r²SCAN on r²SCAN+rVV10 geometries gives a surface Cu atom (bonded to 9 Cu, and to C of the adsorbate; level with the adsorbate-free surface's top heavy atom; one of 3 alike) beside the adsorbed product of the step Ni(CO)4 → Ni(CO)3* + CO* on adsorbate-free Cu(111) (coverage 1.14 per nm²) (remark: the product may have lower forms) a Bader charge on Cu in the ground state of 0.10 e and a final-state Bader charge of Cu, including the core-hole charge of 0.57 e.